First-principles data

We ran DFT-HSE06 on Ca3CrN3 [Cmcm] and found that its maximum absolute site-projected moment within Cr spheres is 0.80 μB.
We ran r²SCAN+rVV10 on SnHfS3 [P21/m] and found that its per-atom electron population of the occupied Hf(5d) states is 2.6, its per-atom electron population of the occupied Sn(5s) states is 1.8, its mean energy of the filled tin 5s states measured from the valence band edge is -5.84 eV, its per-atom electron population of the occupied Sn(5p) states is 1.7, its per-atom electron population of the occupied S(3p) states is 4.6 and its mean energy of the filled sulfur 3p states measured from the valence band edge is -3.56 eV.
We ran DFT-HSE06 on ZnAg2RbF8 [P-1] and found that its calculated band gap Eg is 0.00 eV.
We ran DFT-r2SCAN on ordered LaRh2Sb1.5As0.5 [P-4m2] and found that its 5d-projected local density of states at the Fermi level per eV per lanthanum atom is 0.62, its 4f-projected local density of states at the Fermi level per eV per lanthanum atom is 0.098, its 4d-projected local density of states at the Fermi level per eV per rhodium atom is 0.54, its 5s-projected local density of states at the Fermi level per eV per antimony atom is 0.032, its 5p-projected local density of states at the Fermi level per eV per antimony atom is 0.34 and its 4s-projected local density of states at the Fermi level per eV per arsenic atom is 0.071.
We ran DFT-r2SCAN on PtNi4La [Cmmm] and found that its intensity reflection coefficient at 450 nm is 57 %, its intensity reflection coefficient at 550 nm is 59 %, its intensity reflection coefficient at 633 nm is 62 % and its intensity reflection coefficient at 650 nm is 62 %.
We ran DFT-r2SCAN on Na4OBr2 [I4/mmm] and found that its Br quadrupolar coupling constant CQ (absolute value) is 2.08 MHz and its Br NQR frequency ν_NQR (highest line) is 1.04 MHz.
We ran r²SCAN+rVV10 shifted to the HSE06 gap on ScYTl2Te4 [P2/m] and found that its long-wavelength index of refraction is 3.10, its optical dielectric constant is 9.61, its RI at 589 nm is 3.77, its long-wavelength birefringence is 0.104, its 589 nm birefringence is 0.087 and its threshold energy for direct absorption of 1 per micrometer is 1.85 eV.
We ran DFT-r2SCAN on Hf5CrSb2 [I4/mcm] and found that its calculated band gap Eg is 0.00 eV.